First-principles data

HSE06 hybrid DFT gives Hf3CO2 in I4/mmm (on the lattice of Hf3CN2) a computed band-gap energy of 0.00 eV.